{"compound": "amorphous InGaZnO4", "system": "O atom (bonded to 2 Ga and 2 Zn; to 2 Ga and 1 Zn without the defect; 3.88 Å from the defect) at interstitial H (charge -1; as H on metal; nearest metals Ga at 1.6 Å, Zn at 2.0 Å, Ga at 2.8 Å, In at 3.0 Å and Ga at 3.3 Å)", "method": "HSE06 on r2SCAN geometries", "remark": "such values missed their lab check; a learned potential made the glass; usually not the lowest form at this charge; includes a lasting rearrangement of the glass; the sign means little, as η is near 1", "¹⁷O quadrupole coupling C_Q (eQV_zz/h) [MHz]": 2.39}